Formula; Space group; Case; Method; Remark; Result
Al2 Cu2 Ir1 Pt1 Ti2; P-4m2; -; vdW-DF3-opt2; -; DOS near E_F (about ±0.4 eV) 0.539 states/eV per atom
Zr2Nb2C3 (zirconium niobium carbide); R-3m; neutral Nb-on-Zr antisite, periodic cell with 28 atoms; vdW-DF3-opt2; -; DOS near E_F (about ±0.4 eV) 0.531 states/eV per atom
Pd5SnSi (palladium tin silicide); P4/mmm; -; r2SCAN-L; -; DOS near E_F (about ±0.4 eV) 0.211 states/eV per atom
TiNi2ZnAl4; C2/m; -; HISS; -; DOS near E_F (about ±0.4 eV) 0.297 states/eV per atom
NiAs-type NiPo; -; neutral Po self-interstitial, periodic cell with 32 atoms; DFT (LDA); -; DOS near E_F (about ±0.4 eV) 0.724 states/eV per atom
S2 Se8 Sn3 Ta2; P3m1; P atom occupying a S lattice site (next to 3 Ta), 1 in every 6 substituted; HSE03; -; DOS near E_F (about ±0.4 eV) 0.266 states/eV per atom
SrCu3Ge2; P63/mmc; neutral Sr interstitial, 36-atom cell; DFT-r2SCAN; -; DOS near E_F (about ±0.4 eV) 0.367 states/eV per atom
Al2C (aluminum carbide); P63/mmc; Zn atom occupying an Al lattice site, 1 in every 36 substituted; DFT-r2SCAN; -; DOS near E_F (about ±0.4 eV) 0.078 states/eV per atom
α-Co2Si; -; -; DFT-HSE06; doubtful: the cells may be in different spin or electronic states, so their differences needn't come from the stated change; "DOS near E_F (about ±0.4 eV) 0.300 states/eV per atom; degree of spin polarisation around E_F -25.42 %; largest atomic spin magnetic moment 1.372 μB"
Ta2W4Mo; Cm; -; DFT-PBEsol; -; DOS near E_F (about ±0.4 eV) 0.440 states/eV per atom
FeAlSi (iron aluminum silicide); I4mm; neutral Fe-on-Si antisite, periodic cell with 27 atoms; DFT-r2SCAN; -; "DOS near E_F (about ±0.4 eV) 0.215 states/eV per atom; degree of spin polarisation around E_F -3.49 %; total magnetic moment per cell 11.01 μB; largest atomic spin magnetic moment 2.637 μB"
PuH3 (plutonium hydride); P63/mmc; -; DFT-PBEsol; not the ground state; "DOS near E_F (about ±0.4 eV) 1.308 states/eV per atom; degree of spin polarisation around E_F 96.77 %; largest atomic spin magnetic moment 3.946 μB"
N1 O1 Zr6; R-3; S atom occupying a N lattice site, 1 in every 4 substituted; mBEEF; -; DOS near E_F (about ±0.4 eV) 0.598 states/eV per atom
Ba3Ir4Ge4 (barium iridium germanide); I-42m; Ru atom occupying an Ir lattice site, 1 in every 12 substituted; DFT-PBEsol; -; DOS near E_F (about ±0.4 eV) 0.554 states/eV per atom
PbO2 (lead oxide); Pnma; Cu atom occupying a Pb lattice site, 1 in every 8 substituted; DFT-HSE06; -; "DOS near E_F (about ±0.4 eV) 0.041 states/eV per atom; degree of spin polarisation around E_F 2.07 %; total magnetic moment per cell 1 μB; largest atomic spin magnetic moment 0.515 μB"
As2 Se1 Si1 Y4; I-4m2; Sb atom occupying a Se lattice site, 1 in every 8 substituted; DFT-r2SCAN; -; DOS near E_F (about ±0.4 eV) 0.212 states/eV per atom
Hf2Ge (hafnium germanide); I4/mcm; Ti atom occupying a Hf lattice site, 1 in every 16 substituted; DFT-HSE06; -; DOS near E_F (about ±0.4 eV) 0.302 states/eV per atom
Pt3 S2 Se2 Te2; P3m1; As atom occupying a Se lattice site (site 1 of 2), 1 in every 8 substituted; r2SCAN+D3(BJ); -; DOS near E_F (about ±0.4 eV) 0.235 states/eV per atom
Al2 In2 N3 P1; Pm; neutral N-on-P antisite, periodic cell with 32 atoms; r2SCAN+SOC; -; DOS near E_F (about ±0.4 eV) 0.049 states/eV per atom
SrPtAl6; P4/mmm; Cu substituting for Pt, 1 in 4; DFT (LDA); -; DOS near E_F (about ±0.4 eV) 0.286 states/eV per atom
LaAu2Ge2 (lanthanum gold germanide); I4/mmm; -; HSE03; -; DOS near E_F (about ±0.4 eV) 0.239 states/eV per atom
AgAuSn intermetallic; F-43m; neutral Sn-on-Ag antisite, periodic cell with 24 atoms; DFT-PBEsol; -; DOS near E_F (about ±0.4 eV) 0.359 states/eV per atom
FeCo3PtNi3 intermetallic; P2/m; Cu atom occupying a Co lattice site (next to 2 Co, 2 Fe, 6 Ni and 2 Pt), 1 in every 12 substituted; DFT-r2SCAN; -; "DOS near E_F (about ±0.4 eV) 0.835 states/eV per atom; degree of spin polarisation around E_F -66.21 %; total magnetic moment per cell 42.56 μB; largest atomic spin magnetic moment 3.087 μB"
LaY2Pd9 intermetallic; P4/mmm; Sc atom occupying an Y lattice site, 1 in every 4 substituted; DFT-r2SCAN; -; DOS near E_F (about ±0.4 eV) 0.428 states/eV per atom
LaNiO3; R-3c; -; HSEsol; -; "DOS near E_F (about ±0.4 eV) 0.086 states/eV per atom; degree of spin polarisation around E_F 100 %; largest atomic spin magnetic moment 1.156 μB"
Y2Ir3PtSi4 (yttrium iridium platinum silicide); P-4m2; neutral vacancy on the Ir sublattice (4-fold site), periodic cell with 30 atoms; DFT-HSE06; -; DOS near E_F (about ±0.4 eV) 0.350 states/eV per atom
ordered Sc2S0.5Te2.5; P-1; Se atom occupying a Te lattice site (site 1 of 3), 1 in every 15 substituted; DFT-HSE06; -; DOS near E_F (about ±0.4 eV) 0.119 states/eV per atom
TiNbO4 (titanium niobium oxide); I41md; -; DFT-r2SCAN; -; DOS near E_F (about ±0.4 eV) 0.583 states/eV per atom
LaMnAl3 intermetallic; Pm-3m; -; N12; -; DOS near E_F (about ±0.4 eV) 0.387 states/eV per atom
LaY2In9 intermetallic; P4/mmm; Sc atom occupying an Y lattice site, 1 in every 4 substituted; HSE12; -; DOS near E_F (about ±0.4 eV) 0.352 states/eV per atom
Pd12In3Sn intermetallic; P4/mmm; Zn atom occupying an In lattice site (site 1 of 2), 1 in every 6 substituted; DFT-r2SCAN; -; DOS near E_F (about ±0.4 eV) 0.690 states/eV per atom
As4 S3 Sc8; C2/m; W atom occupying a Sc lattice site (next to 2 As and 3 S), 1 in every 16 substituted; DFT-r2SCAN; -; DOS near E_F (about ±0.4 eV) 0.419 states/eV per atom